Mn3 Rb2 Se4 in Ibam by r²SCAN → E_form -1.21 eV/atom
Cl4 N2 O3 S6 in P1 by r2SCAN+D3 → E_form -0.20 eV/atom
Mn2Co2Ga3 in I4/mmm by r²SCAN → E_form -0.16 eV/atom
As1 Ir1 Mg1 in P4/nmm by r²SCAN → E_form -0.41 eV/atom